First-principles data

| crystal | symmetry | system | functional | remark | result |
|---|---|---|---|---|---|
| TaC | Fm$\bar{3}$m | dissolved Be, chemical-potential range limited by precipitation of the pure elements or by vacancies forming spontaneously, without other compounds as competing phases | r²SCAN | this method missed its lab check; this route is in doubt | equilibrium activation energy Q for diffusion via Ta vacancies in the Ta-rich limit, measured from its lowest-energy site 7.37 eV; C-rich equilibrium activation enthalpy of diffusion via V_Ta, with its most stable site as the zero of energy 6.22 eV |
| an O vacancy near the interface of amorphous ZrO2 on amorphous SiO2 | - | 0.3 Å into the amorphous SiO2 from interface 2, at a site bonded to 1 Si + 2 Zr, Fermi level at the VBM of amorphous ZrO2, against O2 molecules | HSE06 | one site in one model; includes a wider rearrangement of the stack; not checked against measurements | ΔE$_f$, charge state +2 -2.67 eV |
| amorphous gallium zinc oxide with an atomic Ga:Zn ratio of 1:1 | - | Zn atom (bonded to 4 O; 3.89 Å from the defect) at interstitial H (charge -1; as H on metal; nearest metals Zn at 1.6 Å, Zn at 1.8 Å, Ga at 3.1 Å, Ga at 3.2 Å and Zn at 3.3 Å) | r²SCAN | not checked against measurements; a learned potential made the glass; usually not the lowest form at this charge; without the cell's charged background, about 0.2 eV higher per unit of positive charge; with the core hole its sign may differ | initial-state Zn 1s core-level binding energy shift relative to the Zn average in the defect-free film 0.38 eV; Zn 1s BE shift (initial state only, same atom, defective minus pristine) 0.01 eV |
| InAl$_3$P$_4$ | P$\bar{4}$3m | iridium substituting for aluminum, ordered alloy | HSE06 | a charge may not be stable | highest stable defect charge state 2 e; minimum stable charge state -2 e |
| cation-codoped polar orthorhombic Hf$_{0.5}$Zr$_{0.5}$O$_2$ containing Sc (3.12% of cation sites) and P (3.12% of cation sites) | - | unstressed, one Hf$_{15}$Zr$_{15}$ScPO$_{64}$ SQS, uniform polarization inversion, SA-type oxygen displacement across the cation planes, Pbcm structure on the path | r²SCAN | the same calculation in r2SCAN+rVV10 missed its lab check; real films switch at far lower fields | forward-switching intrinsic E$_c$, from the steepest gradient of the energy–polarization path 36.0 MV/cm; intrinsic coercive field from max. dE/dP along the path, backward switching 36.5 MV/cm |
| free sheet of graphene | - | one impact of a neutral 50 eV Ar atom, incident along the normal, aimed at a point 0.1 Å from the middle of the widest gap between the top atoms, on a line that passes 1.32 Å from C at the top and 1.36 Å from C at the top, slab at 0 K, depths below the host's highest atom, negative above it | r2SCAN molecular dynamics | one trajectory, not a mean | kinetic energy of the target slab 0.8 fs into the simulation 0.00 eV; kinetic energy of the target slab 5 fs into the simulation 0.00 eV; kinetic energy of the target slab 9.3 fs into the simulation 0.06 eV; kinetic energy of the target slab 13.8 fs into the simulation 1.40 eV; kinetic energy of the target slab 16 fs into the simulation 3.49 eV; kinetic energy of the target slab 21.4 fs into the simulation 11.25 eV |
| the aqueous cleavage of the Si-H bond of Si(SiH3)F2-H (a cluster model of silicon) by NH2O⁻ | - | 3 further explicit waters, etchant at 1 mol/L, associative path | LC-ωPBE-D3(BJ)/SMD//B3LYP-D4 | this method missed its lab check; the change with temperature is unreliable | log10 of the per-bond transition state theory rate in s⁻¹ at 80 °C in 1 M etchant 4.0 |
| amorphous InGaZnO$_4$ surface with OH at an areal density of 6.9 nm⁻² | - | Zn atom (bonded to 3 O of the surface) of the adsorbed product of the step O-H* + O-ZnEt* → (O)2Zn* + C2H6 (earlier: ZnEt2 binds at O-H and loses Et as C2H6), adsorbed at a surface density of 0.86 × 10¹⁴ per cm² | r2SCAN on r2SCAN+rVV10 geometries | one small patch, and a learned potential made the glass; the surface is metastable, as it has a lower form; the product may have lower forms | atoms-in-molecules (AIM) charge on Zn in the ground state 1.25 e; q$_{Bader}$(Zn) with the core hole (hole charge included) 1.81 e; adsorbate Bader electron gain in the core-hole state (overstates charge transfer) 0.44 |
| amorphous indium zinc oxide with an atomic In:Zn ratio of 1:2 | - | In atom (bonded to 6 O; 2.60 Å from the defect) at interstitial H (charge +1; as a hydroxyl; nearest metals Zn at 2.4 Å, Zn at 2.5 Å, Zn at 2.5 Å, In at 2.6 Å and Zn at 2.6 Å) | HSE06 on r2SCAN geometries | such values missed their lab check, which had only other elements; a learned potential made the glass | ¹¹⁵In quadrupole coupling C_Q (eQV_zz/h) 185 MHz |
| the aqueous oxidation of the Si-B bond of SiF3-BH3⁻ (a cluster model of boron-doped silicon) by peracetic acid | - | 3 further explicit waters, etchant at 1 mol/L, multistep oxidation | ωB97M-V/SMD//B3LYP-D4 | this method missed its lab check; the change with temperature is unreliable | ΔG‡ at 80 °C (maximum rise in G from the reactants or any prior minimum) 127.3 kJ mol⁻¹; log10 of the per-bond transition state theory rate in s⁻¹ at 80 °C in 1 M etchant -6.0 |
| glassy GeS$_2$ | - | reaction S-S + H2 → S-H + H-S of one molecule with one S-S bond, at one 2.05 Å bond picked for a low transition state and as typical, with the attacked S bonded to 1 S and 1 Ge, and the leaving S to 1 S and 1 Ge at an angle of 100° to the bond | transition-state theory on r2SCAN+rVV10 | not checked against measurements; a learned potential made the glass; other bonds change too; no tunnelling or back reaction | pre-exponential factor including the ZPE term at 25 °C (log10 of the value in s⁻¹) 11.8; log₁₀ of the elementary-step rate constant in s⁻¹ once the molecule has reached the bond, at 400 °C -3.1; pre-exponential factor including the ZPE term at 400 °C (log10 of the value in s⁻¹) 11.5; log₁₀ of the elementary-step rate constant in s⁻¹ once the molecule has reached the bond, at 900 °C 2.9; pre-exponential factor including the ZPE term at 900 °C (log10 of the value in s⁻¹) 11.3 |
| rutile SnO$_2$ | - | gold substituting for tin, net magnetization 1 μB (q = 0), 2 μB (q = -1) | DD-r2SCAN | the spin is unsure | E(0/−) - E$_{VBM}$ 2.89 eV; E$_{CBM}$ - E(0/−) 1.09 eV |
| monoclinic HfO$_2$ | P2$_1$/c | tungsten substituting for hafnium adjacent to a vacancy on the oxygen sublattice, at the O site with 3 Hf neighbors (average distance 2.08 Å), spin moment 1 μB in the +3 charge state and 2 μB in the +2 charge state | HSE06 | the spin is unsure; the pair isn't bound at some charges; the host also self-traps holes; such barriers missed their lab check, and real ones can be far lower | classical hole capture barrier at charge +2 from the configuration coordinate diagram 0.86 eV; ΔE$_b$ for h⁺ capture (Marcus), initial charge state +2 0.81 eV |
| lone Zn adatom on stepped Pd(111) at the B step (triangular microfacet) | - | - | PBEsol | the program warned about an electronic state | step attachment energy at the ascending step edge, relative to the terrace (negative if bound to the step) -0.720 eV |
| amorphous mixed oxide of indium, gallium and zinc in the atomic proportions 1:3:6 | - | O atom (bonded to 1 In and 2 Zn; 3.31 Å from the defect) at interstitial H (charge +1; as a hydroxyl; nearest metals Zn at 2.5 Å, Zn at 2.5 Å, Zn at 2.6 Å, Ga at 3.1 Å and In at 3.6 Å) | r²SCAN | such values missed their lab check; a learned potential made the glass; includes a lasting rearrangement of the glass | ¹⁷O C_Q 4.72 MHz; electric field gradient asymmetry parameter 0.37 |
| Cl loss from MoOCl$_4$* to give MoOCl$_3$* and Cl* on the Si-terminated (112) facet of tetragonal-phase MoSi$_2$ already carrying 7.3 H adatoms per nm² | - | periodic surface cell of 1.24 square nanometres | harmonic transition-state theory on r2SCAN+rVV10//rev-vdW-DF2 | the same calculation in rev-vdW-DF2 missed its lab check on clean surfaces' barriers; the saddle has no imaginary mode on a rigid slab; the surface itself rearranges; the layer rearranges into a higher form than its reference, and a lower one may exist; any barrier to entering the layer is left out; may be too fast, as any rise to the separated fragments isn't counted | log10 of the reactive sticking coefficient at 300 °C, neglecting site blocking by the layer 0.0 |